First-principles data

With DFT-LDA, we obtain for O6SbScZn2 (R3) (remark: doubtful: it includes the strain energy of another functional's geometry) an energy of formation of -2.29 eV/atom.